Relaxed structures from a DFT study of Co substituting for Ru at the coincidence interface of RuAl(110) with Ti-terminated TiN(111)

They can include metastable forms and reference structures, such as a clean host or a free molecule. Learned potentials proposed many of the starting structures, and made any amorphous part.

A periodic cell (Al78CoN63Ru77Ti84, net moment 0.6 μB), relaxed in r2SCAN with the first 68 atoms held:
303
Lattice="-2.9827 8.4365 0 -17.8964 -4.2182 0 0.049 0.2962 22.4024" pbc="T T T"
N -12.57 -0.913 18.349
N -15.535 -0.338 18.343
N -14.607 4.693 18.337
N -14.542 -3.151 18.364
N -17.485 -2.55 18.403
N -9.612 -1.518 18.416
N -18.515 0.248 18.357
N -7.617 0.705 18.439
N -10.617 1.309 18.4
N -13.598 1.882 18.378
N -16.556 2.457 18.387
N -19.497 3.048 18.406
N -8.658 3.514 18.415
N -11.647 4.104 18.364
N -3.623 5.074 18.389
N -6.622 5.694 18.447
N -4.571 7.875 18.431
N -4.587 0.071 18.464
N -2.596 2.283 18.455
N -5.631 2.909 18.454
N -9.627 6.313 18.472
Ti -12.896 -2.577 19.523
Ti -15.791 -1.997 19.533
Ti -11.995 2.434 19.497
Ti -0.883 2.808 19.515
Ti -14.958 3.036 19.514
Ti -12.997 5.222 19.54
Ti -4.922 6.165 19.546
Ti -7.98 -0.923 19.558
Ti -10.929 -0.317 19.562
Ti -13.887 0.222 19.587
Ti -2.849 0.608 19.623
Ti -16.855 0.752 19.596
Ti -5.904 1.201 19.615
Ti -8.972 1.828 19.593
Ti -3.946 3.429 19.582
Ti -17.883 3.623 19.553
Ti -7.011 4.033 19.61
Ti -10.038 4.619 19.611
Ti -1.94 5.539 19.564
Ti -7.95 6.827 19.589
Ti -2.895 8.449 19.572
Ru -15.34 4.634 21.64
Ru -18.453 4.808 21.649
Ru -12.335 0.42 21.672
Ru -9.36 0.365 21.673
Ru -15.378 0.53 21.69
Ru -18.414 0.641 21.697
Ru -0.652 0.641 21.748
Ru -12.19 4.625 21.726
Ru -3.452 4.836 21.716
Ru -6.486 0.363 21.788
Ru -9.165 4.659 21.817
Ru -6.302 4.822 21.774
Al -10.859 -1.746 21.929
Al -13.932 -1.593 21.899
Al -17.003 -1.483 21.92
Ru -3.638 0.549 21.852
Al -13.752 2.548 21.922
Al -10.732 2.527 21.921
Al -16.845 2.63 21.941
Al -7.798 2.546 21.99
Al -4.996 2.647 22.024
Al -2.088 2.718 21.974
Al -19.919 2.755 21.967
Al -10.791 6.669 22.092
Al -4.99 6.977 22.1
Al -7.888 6.814 22.215
Al -16.954 -3.952 1.534
Ru -15.448 -1.88 1.535
Ru -12.425 -1.936 1.527
Al -16.936 0.245 1.508
Al -13.911 0.187 1.494
Al -10.909 0.156 1.51
Ru -15.399 2.308 1.543
Al -16.919 4.434 1.489
Al -13.89 4.38 1.505
Al -2.032 4.484 1.544
Ru -9.43 -1.963 1.603
Ru -18.444 -1.841 1.588
Al -7.958 0.174 1.602
Al -2.046 0.268 1.625
Ru -12.386 2.271 1.557
Ru -9.416 2.278 1.6
Ru -6.464 2.311 1.645
Ru -18.426 2.361 1.561
Ru -3.511 2.355 1.633
Al -10.886 4.365 1.599
Al -4.967 4.453 1.623
Ru -3.509 6.6 1.639
Al -5.017 0.218 1.678
Al -7.903 4.405 1.664
Ru -9.442 6.493 1.735
Ru -6.461 6.566 1.74
Al -13.926 -1.905 3.647
Ru -18.421 0.222 3.648
Ru -15.426 0.206 3.61
Ru -12.422 0.194 3.616
Ru -18.405 4.437 3.634
Ru -15.415 4.416 3.62
Al -16.922 -1.893 3.681
Al -10.938 -1.916 3.685
Ru -9.443 0.193 3.676
Ru -6.477 0.203 3.749
Ru -0.511 0.229 3.695
Al -19.895 2.334 3.725
Al -16.919 2.32 3.662
Al -13.92 2.305 3.66
Al -10.926 2.304 3.707
Al -2.011 2.329 3.742
Ru -12.431 4.404 3.667
Ru -9.443 4.412 3.734
Ru -3.487 4.444 3.71
Ru -3.495 0.222 3.755
Al -7.954 2.312 3.763
Al -4.981 2.325 3.779
Ru -6.457 4.431 3.753
Al -10.956 6.522 3.781
Al -7.958 6.536 3.838
Al -4.966 6.549 3.81
Al -16.929 0.191 5.715
Al -13.933 0.206 5.679
Al -10.933 0.221 5.734
Al -16.908 4.418 5.735
Ru -18.397 -1.925 5.823
Ru -15.413 -1.917 5.763
Ru -12.429 -1.896 5.768
Ru -9.461 -1.885 5.839
Al -7.965 0.224 5.834
Al -1.985 0.198 5.838
Ru -18.4 2.296 5.808
Ru -15.434 2.31 5.764
Ru -12.447 2.331 5.78
Ru -9.457 2.34 5.849
Al -19.879 4.412 5.775
Al -13.935 4.431 5.752
Al -10.962 4.44 5.807
Al -1.993 4.407 5.796
Al -4.98 0.212 5.872
Ru -6.473 2.328 5.894
Ru -3.484 2.307 5.88
Al -7.97 4.439 5.855
Al -4.971 4.423 5.852
Ru -6.465 6.537 5.907
Ru -3.468 6.519 5.87
Ru -9.468 6.552 5.9
Al -13.89 -1.913 7.838
Ru -15.432 0.174 7.78
Ru -12.448 0.251 7.779
Al -16.864 -1.964 7.896
Al -10.948 -1.867 7.911
Ru -18.392 0.133 7.897
Ru -0.463 0.147 7.932
Ru -9.475 0.272 7.911
Al -16.924 2.283 7.897
Al -13.986 2.337 7.851
Al -11.002 2.38 7.914
Ru -18.377 4.385 7.882
Ru -15.426 4.43 7.869
Ru -12.472 4.467 7.913
Ru -3.456 0.2 7.99
Ru -6.473 0.251 7.996
Al -19.859 2.255 7.972
Al -4.96 2.309 8.029
Al -1.965 2.256 7.986
Al -7.995 2.366 8.009
Ru -6.487 4.436 7.973
Ru -3.468 4.374 7.957
Ru -9.501 4.475 7.958
Al -4.954 6.501 8.006
Al -10.977 6.593 8.004
Al -7.976 6.562 8.021
Al -13.951 0.223 9.701
Al -16.854 0.053 9.829
Al -11.046 0.372 9.82
Al -19.751 4.318 9.943
Al -16.843 4.387 9.892
Al -14.037 4.494 9.924
Al -1.861 0.088 9.992
Al -4.899 0.225 10.027
Al -7.995 0.356 9.987
Al -1.965 4.255 9.964
Al -4.995 4.41 9.97
Al -11.104 4.516 9.993
Al -8.084 4.496 9.993
Ru -15.223 -1.952 10.065
Ru -12.371 -1.761 10.125
Ru -15.536 2.214 10.147
Ru -12.672 2.38 10.098
Ru -18.234 -2.044 10.17
Ru -9.493 -1.756 10.242
Ru -18.394 2.189 10.205
Co -3.391 2.226 10.234
Ru -9.643 2.417 10.186
Ru -3.426 6.386 10.217
Ru -6.462 6.522 10.222
Ru -9.498 6.631 10.243
Ru -6.475 2.406 10.272
Ti -12.953 -2.583 12.3
Ti -16.003 -1.989 12.296
Ti -13.887 0.231 12.326
Ti -11.799 2.437 12.305
Ti -14.826 3.023 12.306
Ti -3.942 3.434 12.343
Ti -17.894 3.629 12.334
Ti -12.866 5.227 12.321
Ti -1.998 5.734 12.345
Ti -4.981 6.304 12.31
Ti -7.95 6.835 12.322
Ti -7.926 -1.066 12.351
Ti -10.875 -0.457 12.357
Ti -3.059 0.623 12.373
Ti -16.912 0.898 12.371
Ti -5.963 1.192 12.391
Ti -8.841 1.833 12.376
Ti -1.04 2.832 12.35
Ti -6.874 4.02 12.399
Ti -9.842 4.623 12.416
Ti -3.06 8.466 12.397
N -12.21 0.743 13.443
N -11.238 -2.085 13.475
N -14.269 -1.45 13.451
N -17.264 -0.817 13.484
N -9.242 0.136 13.498
N -1.367 1.17 13.51
N -15.213 1.363 13.471
N -4.313 1.772 13.531
N -18.214 1.983 13.528
N -10.188 2.952 13.549
N -13.178 3.541 13.499
N -2.337 4.01 13.506
N -16.207 4.147 13.461
N -5.273 4.595 13.514
N -19.244 4.773 13.461
N -8.235 5.173 13.533
N -11.219 5.746 13.514
N -6.283 -0.47 13.564
N -7.23 2.364 13.574
N -3.323 6.809 13.554
N -6.299 7.4 13.561
Ti -14.588 -3.135 14.643
Ti -17.564 -2.521 14.688
Ti -9.572 -1.545 14.7
Ti -12.573 -0.931 14.674
Ti -15.572 -0.32 14.671
Ti -18.572 0.301 14.7
Ti -7.613 0.676 14.743
Ti -10.569 1.275 14.691
Ti -13.541 1.863 14.657
Ti -2.647 2.298 14.713
Ti -16.533 2.493 14.68
Ti -5.599 2.892 14.748
Ti -19.525 3.115 14.707
Ti -11.564 4.093 14.724
Ti -14.566 4.7 14.673
Ti -3.639 5.129 14.705
Ti -6.612 5.713 14.722
Ti -9.573 6.296 14.73
Ti -4.633 7.933 14.743
Ti -4.636 0.089 14.763
Ti -8.569 3.499 14.764
N -12.906 -2.605 15.908
N -15.884 -2.004 15.922
N -10.921 -0.391 15.934
N -13.902 0.207 15.91
N -16.881 0.807 15.928
N -11.911 2.414 15.934
N -14.894 3.014 15.916
N -17.874 3.625 15.932
N -12.909 5.235 15.936
N -7.932 -0.99 15.979
N -2.971 0.625 15.989
N -5.947 1.226 16.004
N -8.927 1.821 15.977
N -0.979 2.823 15.953
N -3.962 3.43 15.978
N -6.94 4.043 15.995
N -9.924 4.642 15.98
N -1.971 5.638 15.957
N -4.956 6.249 15.984
N -7.932 6.85 16.002
N -2.965 8.451 15.959
Ti -14.214 -1.466 17.144
Ti -13.265 3.557 17.149
Ti -11.24 -2.057 17.171
Ti -17.206 -0.875 17.169
Ti -6.28 -0.45 17.238
Ti -9.28 0.164 17.214
Ti -12.26 0.759 17.183
Ti -1.291 1.14 17.226
Ti -15.222 1.345 17.19
Ti -18.196 1.922 17.199
Ti -7.269 2.357 17.24
Ti -10.271 2.962 17.189
Ti -2.313 3.942 17.207
Ti -16.231 4.163 17.155
Ti -5.303 4.565 17.234
Ti -19.194 4.759 17.193
Ti -11.267 5.781 17.223
Ti -3.27 6.754 17.212
Ti -6.266 7.378 17.245
Ti -4.268 1.754 17.27
Ti -8.295 5.194 17.258

A periodic cell (Al78CoN63Ru77Ti84, net moment 0.6 μB), relaxed in r2SCAN with the first 68 atoms held:
303
Lattice="-2.9827 8.4365 0 -17.8964 -4.2182 0 0.049 0.2962 22.4024" pbc="T T T"
N -12.57 -0.913 18.349
N -15.535 -0.338 18.343
N -14.607 4.693 18.337
N -14.542 -3.151 18.364
N -17.485 -2.55 18.403
N -9.612 -1.518 18.416
N -18.515 0.248 18.357
N -7.617 0.705 18.439
N -10.617 1.309 18.4
N -13.598 1.882 18.378
N -16.556 2.457 18.387
N -19.497 3.048 18.406
N -8.658 3.514 18.415
N -11.647 4.104 18.364
N -3.623 5.074 18.389
N -6.622 5.694 18.447
N -4.571 7.875 18.431
N -4.587 0.071 18.464
N -2.596 2.283 18.455
N -5.631 2.909 18.454
N -9.627 6.313 18.472
Ti -12.896 -2.577 19.523
Ti -15.791 -1.997 19.533
Ti -11.995 2.434 19.497
Ti -0.883 2.808 19.515
Ti -14.958 3.036 19.514
Ti -12.997 5.222 19.54
Ti -4.922 6.165 19.546
Ti -7.98 -0.923 19.558
Ti -10.929 -0.317 19.562
Ti -13.887 0.222 19.587
Ti -2.849 0.608 19.623
Ti -16.855 0.752 19.596
Ti -5.904 1.201 19.615
Ti -8.972 1.828 19.593
Ti -3.946 3.429 19.582
Ti -17.883 3.623 19.553
Ti -7.011 4.033 19.61
Ti -10.038 4.619 19.611
Ti -1.94 5.539 19.564
Ti -7.95 6.827 19.589
Ti -2.895 8.449 19.572
Ru -15.34 4.634 21.64
Ru -18.453 4.808 21.649
Ru -12.335 0.42 21.672
Ru -9.36 0.365 21.673
Ru -15.378 0.53 21.69
Ru -18.414 0.641 21.697
Ru -0.652 0.641 21.748
Ru -12.19 4.625 21.726
Ru -3.452 4.836 21.716
Ru -6.486 0.363 21.788
Ru -9.165 4.659 21.817
Ru -6.302 4.822 21.774
Al -10.859 -1.746 21.929
Al -13.932 -1.593 21.899
Al -17.003 -1.483 21.92
Ru -3.638 0.549 21.852
Al -13.752 2.548 21.922
Al -10.732 2.527 21.921
Al -16.845 2.63 21.941
Al -7.798 2.546 21.99
Al -4.996 2.647 22.024
Al -2.088 2.718 21.974
Al -19.919 2.755 21.967
Al -10.791 6.669 22.092
Al -4.99 6.977 22.1
Al -7.888 6.814 22.215
Al -16.96 -3.945 1.531
Ru -15.451 -1.872 1.532
Ru -12.427 -1.928 1.527
Al -13.913 0.194 1.49
Al -10.911 0.163 1.509
Al -16.941 0.253 1.504
Ru -15.402 2.317 1.54
Al -16.922 4.442 1.488
Al -13.893 4.387 1.506
Al -2.039 4.491 1.541
Ru -9.433 -1.955 1.604
Ru -18.45 -1.833 1.584
Al -7.963 0.181 1.604
Al -2.053 0.275 1.622
Ru -12.389 2.28 1.557
Ru -9.42 2.286 1.602
Ru -6.469 2.319 1.647
Ru -18.431 2.37 1.558
Ru -3.518 2.362 1.632
Al -10.891 4.373 1.603
Al -4.974 4.459 1.624
Ru -3.515 6.607 1.638
Al -5.024 0.225 1.679
Al -7.909 4.412 1.667
Ru -9.447 6.5 1.737
Ru -6.466 6.573 1.741
Al -13.932 -1.889 3.642
Ru -18.433 0.238 3.639
Ru -15.434 0.224 3.601
Ru -12.427 0.21 3.613
Ru -15.421 4.433 3.619
Ru -18.414 4.452 3.629
Al -16.932 -1.877 3.672
Al -10.946 -1.899 3.686
Ru -9.453 0.207 3.679
Ru -0.522 0.243 3.69
Al -19.905 2.349 3.721
Al -16.927 2.338 3.657
Al -13.927 2.322 3.658
Al -10.935 2.32 3.709
Al -2.022 2.343 3.737
Ru -12.441 4.42 3.671
Ru -9.452 4.426 3.74
Ru -3.498 4.457 3.711
Ru -6.488 0.215 3.752
Ru -3.505 0.234 3.755
Al -7.964 2.325 3.767
Al -4.99 2.336 3.783
Ru -6.466 4.443 3.758
Al -10.968 6.537 3.787
Al -7.968 6.549 3.842
Al -4.976 6.562 3.811
Ru -15.426 -1.889 5.749
Al -16.945 0.217 5.69
Al -13.94 0.231 5.663
Al -10.949 0.244 5.74
Al -16.917 4.446 5.728
Ru -18.411 -1.902 5.81
Ru -12.442 -1.87 5.768
Ru -9.482 -1.864 5.848
Al -7.985 0.241 5.838
Al -1.995 0.215 5.836
Ru -18.412 2.323 5.799
Ru -15.446 2.339 5.758
Ru -12.461 2.358 5.781
Al -19.895 4.436 5.762
Al -2.003 4.43 5.793
Al -13.953 4.456 5.76
Al -10.978 4.461 5.816
Al -4.992 0.229 5.874
Ru -6.486 2.343 5.899
Ru -3.493 2.323 5.883
Ru -9.474 2.359 5.853
Al -4.98 4.439 5.858
Al -7.984 4.455 5.862
Ru -3.48 6.538 5.868
Ru -9.482 6.568 5.905
Ru -6.476 6.552 5.911
Ru -15.448 0.215 7.747
Al -13.924 -1.876 7.826
Ru -12.482 0.285 7.779
Al -16.875 -1.927 7.865
Al -10.987 -1.834 7.931
Ru -18.386 0.173 7.877
Ru -0.468 0.178 7.927
Ru -9.504 0.293 7.921
Al -16.941 2.329 7.891
Al -14.008 2.381 7.853
Al -11.026 2.406 7.922
Ru -18.395 4.428 7.867
Ru -15.458 4.47 7.882
Ru -12.5 4.498 7.925
Ru -3.467 0.207 7.983
Ru -6.497 0.262 7.993
Al -19.87 2.286 7.966
Al -4.979 2.327 8.028
Al -1.952 2.283 7.982
Al -8.016 2.383 8.013
Ru -3.47 4.401 7.957
Ru -9.523 4.494 7.967
Ru -6.502 4.454 7.977
Al -4.96 6.52 8.008
Al -11.004 6.612 8.012
Al -7.992 6.576 8.025
Al -14.019 0.26 9.695
Al -16.84 0.102 9.806
Al -11.105 0.389 9.829
Al -19.748 4.368 9.933
Al -16.903 4.464 9.897
Al -14.08 4.546 9.945
Co -15.27 -1.9 9.966
Al -1.849 0.118 9.996
Al -4.93 0.215 10.018
Al -8.018 0.367 9.988
Al -1.919 4.31 9.95
Al -5.001 4.429 9.976
Al -11.127 4.536 10.003
Al -8.101 4.508 9.998
Ru -12.509 -1.726 10.118
Ru -15.567 2.265 10.143
Ru -12.706 2.416 10.104
Ru -18.149 -1.993 10.158
Ru -18.407 2.257 10.2
Ru -9.67 2.425 10.194
Ru -3.434 6.423 10.216
Ru -6.471 6.529 10.226
Ru -9.527 6.641 10.248
Ru -9.55 -1.729 10.252
Ru -3.379 2.252 10.265
Ru -6.507 2.421 10.278
Ti -12.912 -2.602 12.304
Ti -15.983 -2.002 12.262
Ti -13.859 0.229 12.321
Ti -11.792 2.433 12.299
Ti -1.035 2.816 12.339
Ti -14.813 3.013 12.308
Ti -17.874 3.6 12.339
Ti -12.848 5.213 12.329
Ti -4.978 6.301 12.318
Ti -7.946 6.832 12.33
Ti -7.915 -1.067 12.355
Ti -10.85 -0.463 12.354
Ti -3.061 0.613 12.384
Ti -16.907 0.879 12.363
Ti -5.956 1.196 12.395
Ti -8.836 1.834 12.378
Ti -3.949 3.43 12.363
Ti -6.877 4.019 12.401
Ti -9.837 4.617 12.421
Ti -1.995 5.724 12.355
Ti -3.042 8.456 12.391
N -14.254 -1.464 13.421
N -12.199 0.738 13.443
N -19.225 4.768 13.442
N -11.223 -2.093 13.473
N -17.249 -0.837 13.467
N -9.235 0.136 13.502
N -1.361 1.162 13.505
N -15.205 1.349 13.463
N -18.206 1.969 13.527
N -13.171 3.535 13.506
N -2.332 4.001 13.508
N -16.192 4.133 13.468
N -5.277 4.596 13.528
N -8.235 5.173 13.539
N -11.213 5.744 13.518
N -6.281 -0.469 13.568
N -4.308 1.768 13.55
N -7.226 2.362 13.58
N -10.185 2.949 13.553
N -3.316 6.802 13.556
N -6.298 7.391 13.572
Ti -14.58 -3.14 14.638
Ti -17.549 -2.53 14.673
Ti -9.568 -1.547 14.701
Ti -12.571 -0.939 14.666
Ti -15.563 -0.335 14.654
Ti -18.557 0.289 14.697
Ti -7.611 0.675 14.746
Ti -10.568 1.271 14.692
Ti -13.534 1.856 14.659
Ti -2.636 2.294 14.719
Ti -16.525 2.479 14.679
Ti -19.517 3.113 14.704
Ti -11.558 4.089 14.727
Ti -14.558 4.692 14.68
Ti -3.634 5.13 14.718
Ti -6.611 5.71 14.725
Ti -9.573 6.294 14.733
Ti -4.624 7.929 14.744
Ti -4.638 0.083 14.772
Ti -5.602 2.892 14.759
Ti -8.566 3.498 14.768
N -12.903 -2.609 15.905
N -15.877 -2.01 15.913
N -10.918 -0.394 15.934
N -13.898 0.2 15.907
N -16.874 0.798 15.924
N -11.909 2.411 15.935
N -14.89 3.008 15.916
N -17.868 3.622 15.929
N -12.905 5.233 15.938
N -7.93 -0.991 15.982
N -2.967 0.621 15.992
N -5.946 1.224 16.008
N -8.926 1.819 15.979
N -0.969 2.817 15.95
N -3.959 3.428 15.982
N -6.94 4.042 16
N -9.922 4.641 15.982
N -1.964 5.632 15.954
N -4.953 6.248 15.987
N -7.932 6.848 16.006
N -2.959 8.449 15.957
Ti -14.21 -1.467 17.143
Ti -13.264 3.555 17.15
Ti -11.239 -2.057 17.171
Ti -17.203 -0.877 17.164
Ti -6.28 -0.45 17.242
Ti -9.279 0.164 17.216
Ti -12.258 0.757 17.183
Ti -1.288 1.139 17.226
Ti -15.22 1.342 17.188
Ti -18.196 1.92 17.197
Ti -7.268 2.355 17.242
Ti -10.271 2.961 17.19
Ti -2.311 3.94 17.208
Ti -16.23 4.16 17.155
Ti -5.302 4.564 17.237
Ti -19.192 4.757 17.192
Ti -11.267 5.78 17.224
Ti -3.268 6.754 17.213
Ti -6.263 7.377 17.247
Ti -4.265 1.754 17.271
Ti -8.295 5.193 17.259

A periodic cell (Al78CoN63Ru77Ti84, net moment 1.1 μB), relaxed in r2SCAN with the first 68 atoms held:
303
Lattice="-2.9827 8.4365 0 -17.8964 -4.2182 0 0.049 0.2962 22.4024" pbc="T T T"
N -12.57 -0.913 18.349
N -15.535 -0.338 18.343
N -14.607 4.693 18.337
N -14.542 -3.151 18.364
N -17.485 -2.55 18.403
N -9.612 -1.518 18.416
N -18.515 0.248 18.357
N -7.617 0.705 18.439
N -10.617 1.309 18.4
N -13.598 1.882 18.378
N -16.556 2.457 18.387
N -19.497 3.048 18.406
N -8.658 3.514 18.415
N -11.647 4.104 18.364
N -3.623 5.074 18.389
N -6.622 5.694 18.447
N -4.571 7.875 18.431
N -4.587 0.071 18.464
N -2.596 2.283 18.455
N -5.631 2.909 18.454
N -9.627 6.313 18.472
Ti -12.896 -2.577 19.523
Ti -15.791 -1.997 19.533
Ti -11.995 2.434 19.497
Ti -0.883 2.808 19.515
Ti -14.958 3.036 19.514
Ti -12.997 5.222 19.54
Ti -4.922 6.165 19.546
Ti -7.98 -0.923 19.558
Ti -10.929 -0.317 19.562
Ti -13.887 0.222 19.587
Ti -2.849 0.608 19.623
Ti -16.855 0.752 19.596
Ti -5.904 1.201 19.615
Ti -8.972 1.828 19.593
Ti -3.946 3.429 19.582
Ti -17.883 3.623 19.553
Ti -7.011 4.033 19.61
Ti -10.038 4.619 19.611
Ti -1.94 5.539 19.564
Ti -7.95 6.827 19.589
Ti -2.895 8.449 19.572
Ru -15.34 4.634 21.64
Ru -18.453 4.808 21.649
Ru -12.335 0.42 21.672
Ru -9.36 0.365 21.673
Ru -15.378 0.53 21.69
Ru -18.414 0.641 21.697
Ru -0.652 0.641 21.748
Ru -12.19 4.625 21.726
Ru -3.452 4.836 21.716
Ru -6.486 0.363 21.788
Ru -9.165 4.659 21.817
Ru -6.302 4.822 21.774
Al -10.859 -1.746 21.929
Al -13.932 -1.593 21.899
Al -17.003 -1.483 21.92
Ru -3.638 0.549 21.852
Al -13.752 2.548 21.922
Al -10.732 2.527 21.921
Al -16.845 2.63 21.941
Al -7.798 2.546 21.99
Al -4.996 2.647 22.024
Al -2.088 2.718 21.974
Al -19.919 2.755 21.967
Al -10.791 6.669 22.092
Al -4.99 6.977 22.1
Al -7.888 6.814 22.215
Al -16.959 -3.952 1.532
Ru -15.451 -1.88 1.531
Ru -12.427 -1.935 1.523
Al -16.94 0.246 1.506
Al -13.913 0.187 1.492
Al -10.911 0.157 1.509
Ru -15.402 2.308 1.54
Al -16.921 4.435 1.486
Al -13.891 4.38 1.502
Al -2.036 4.484 1.545
Ru -9.431 -1.962 1.601
Ru -18.449 -1.841 1.586
Al -7.959 0.175 1.602
Al -2.051 0.268 1.625
Ru -12.388 2.272 1.555
Ru -9.417 2.279 1.6
Ru -6.466 2.312 1.647
Ru -18.43 2.361 1.56
Ru -3.514 2.355 1.635
Al -10.887 4.366 1.599
Al -4.972 4.452 1.625
Ru -3.513 6.599 1.64
Al -5.021 0.219 1.68
Al -7.907 4.406 1.666
Ru -9.443 6.494 1.735
Ru -6.464 6.566 1.742
Al -13.932 -1.904 3.636
Ru -18.427 0.223 3.648
Ru -15.432 0.208 3.605
Ru -12.426 0.196 3.613
Ru -18.412 4.437 3.629
Ru -15.419 4.417 3.613
Al -16.931 -1.891 3.673
Al -10.941 -1.914 3.676
Ru -9.449 0.195 3.675
Ru -0.518 0.229 3.695
Al -19.901 2.334 3.724
Al -16.924 2.321 3.658
Al -13.925 2.306 3.656
Al -10.931 2.307 3.706
Al -2.016 2.33 3.744
Ru -12.435 4.406 3.664
Ru -9.449 4.415 3.737
Ru -3.494 4.444 3.714
Ru -6.484 0.205 3.751
Ru -3.501 0.223 3.758
Al -7.961 2.314 3.766
Al -4.987 2.325 3.783
Ru -6.464 4.432 3.757
Al -10.96 6.524 3.779
Al -7.966 6.538 3.842
Al -4.973 6.549 3.813
Ru -15.424 -1.916 5.747
Ru -12.436 -1.898 5.75
Al -16.928 0.196 5.709
Al -13.942 0.208 5.672
Al -10.941 0.224 5.729
Al -16.916 4.42 5.722
Al -13.94 4.434 5.746
Ru -18.399 -1.922 5.822
Ru -9.47 -1.882 5.832
Al -7.981 0.227 5.837
Al -1.991 0.199 5.841
Ru -18.407 2.299 5.803
Ru -15.439 2.314 5.757
Ru -12.457 2.334 5.775
Al -19.886 4.412 5.772
Al -10.977 4.441 5.813
Al -1.999 4.408 5.798
Al -4.992 0.213 5.875
Ru -9.47 2.343 5.85
Ru -6.484 2.329 5.899
Ru -3.491 2.306 5.885
Al -7.983 4.44 5.861
Al -4.979 4.423 5.859
Ru -6.474 6.537 5.912
Ru -3.476 6.52 5.871
Ru -9.482 6.552 5.904
Al -13.902 -1.908 7.798
Ru -15.429 0.178 7.779
Ru -12.46 0.241 7.774
Al -13.994 2.342 7.846
Al -16.852 -1.959 7.892
Al -10.974 -1.864 7.885
Ru -18.383 0.14 7.885
Ru -0.463 0.151 7.931
Ru -9.504 0.271 7.917
Al -16.928 2.284 7.889
Al -11.023 2.387 7.913
Ru -18.375 4.392 7.876
Ru -15.437 4.436 7.858
Ru -12.501 4.475 7.925
Ru -6.501 0.242 7.995
Ru -3.469 0.187 7.987
Al -19.861 2.259 7.97
Al -4.983 2.308 8.029
Al -1.955 2.258 7.984
Al -8.018 2.365 8.011
Ru -6.505 4.437 7.978
Ru -3.472 4.381 7.958
Ru -9.524 4.478 7.965
Al -4.962 6.499 8.01
Al -11.013 6.593 8.011
Al -7.997 6.559 8.025
Al -13.947 0.246 9.702
Al -16.835 0.06 9.824
Al -11.105 0.379 9.821
Al -19.741 4.327 9.938
Al -16.843 4.384 9.884
Al -14.078 4.519 9.94
Co -12.402 -1.75 10.034
Al -1.854 0.089 9.997
Al -4.941 0.198 10.019
Al -8.035 0.347 9.987
Al -1.927 4.283 9.951
Al -5.01 4.41 9.977
Al -11.132 4.53 10.004
Al -8.108 4.493 10
Ru -15.128 -1.935 10.072
Ru -15.545 2.23 10.139
Ru -12.688 2.394 10.1
Ru -18.184 -2.034 10.168
Ru -9.629 -1.733 10.241
Ru -18.396 2.201 10.2
Ru -9.672 2.412 10.19
Ru -3.434 6.397 10.217
Ru -6.482 6.512 10.228
Ru -9.553 6.627 10.248
Ru -3.39 2.232 10.269
Ru -6.518 2.402 10.277
Ti -12.921 -2.602 12.279
Ti -15.986 -1.986 12.291
Ti -13.889 0.236 12.327
Ti -11.794 2.431 12.301
Ti -1.036 2.827 12.344
Ti -14.817 3.023 12.305
Ti -17.884 3.627 12.327
Ti -12.853 5.216 12.327
Ti -1.998 5.735 12.349
Ti -4.98 6.303 12.319
Ti -7.944 6.831 12.335
Ti -7.9 -1.067 12.363
Ti -10.833 -0.45 12.351
Ti -3.061 0.617 12.382
Ti -16.913 0.893 12.369
Ti -5.952 1.202 12.396
Ti -8.832 1.841 12.375
Ti -3.949 3.435 12.363
Ti -6.876 4.023 12.403
Ti -9.837 4.617 12.422
Ti -3.053 8.467 12.397
N -14.246 -1.458 13.439
N -12.203 0.741 13.439
N -16.197 4.156 13.449
N -11.231 -2.085 13.46
N -17.26 -0.819 13.483
N -9.234 0.141 13.499
N -1.365 1.17 13.51
N -15.209 1.361 13.47
N -18.211 1.984 13.524
N -13.173 3.539 13.501
N -2.334 4.009 13.508
N -5.277 4.599 13.529
N -19.234 4.774 13.454
N -8.235 5.174 13.541
N -11.214 5.745 13.516
N -6.282 -0.467 13.567
N -4.307 1.772 13.553
N -7.225 2.364 13.582
N -10.187 2.951 13.553
N -3.319 6.809 13.556
N -6.301 7.394 13.573
Ti -14.583 -3.131 14.638
Ti -17.558 -2.521 14.683
Ti -9.575 -1.546 14.693
Ti -12.57 -0.935 14.659
Ti -15.566 -0.325 14.665
Ti -18.563 0.303 14.702
Ti -7.611 0.678 14.747
Ti -10.564 1.276 14.692
Ti -13.538 1.862 14.657
Ti -2.639 2.298 14.721
Ti -16.526 2.496 14.673
Ti -19.52 3.117 14.705
Ti -11.56 4.094 14.728
Ti -14.565 4.704 14.672
Ti -3.636 5.135 14.716
Ti -6.611 5.71 14.727
Ti -9.574 6.295 14.736
Ti -4.629 7.932 14.747
Ti -4.642 0.085 14.771
Ti -5.602 2.896 14.762
Ti -8.567 3.499 14.767
N -12.902 -2.605 15.902
N -15.88 -2.005 15.919
N -10.919 -0.392 15.931
N -13.898 0.204 15.906
N -16.875 0.808 15.924
N -11.91 2.413 15.934
N -14.891 3.014 15.915
N -17.87 3.626 15.929
N -12.906 5.236 15.936
N -7.932 -0.99 15.981
N -2.969 0.624 15.993
N -5.946 1.225 16.009
N -8.927 1.821 15.98
N -0.973 2.823 15.953
N -3.96 3.432 15.983
N -6.94 4.043 16.001
N -9.923 4.641 15.983
N -1.967 5.638 15.957
N -4.954 6.25 15.988
N -7.933 6.85 16.007
N -2.961 8.452 15.959
Ti -14.211 -1.465 17.143
Ti -13.265 3.557 17.148
Ti -11.239 -2.056 17.17
Ti -17.204 -0.876 17.167
Ti -6.279 -0.449 17.244
Ti -9.279 0.163 17.214
Ti -12.259 0.758 17.182
Ti -1.289 1.141 17.228
Ti -15.222 1.345 17.189
Ti -18.196 1.922 17.198
Ti -7.27 2.356 17.241
Ti -10.272 2.962 17.19
Ti -2.312 3.941 17.207
Ti -16.23 4.162 17.155
Ti -5.302 4.565 17.238
Ti -19.192 4.759 17.192
Ti -11.267 5.782 17.225
Ti -3.268 6.755 17.212
Ti -6.263 7.378 17.247
Ti -4.266 1.754 17.272
Ti -8.295 5.193 17.258
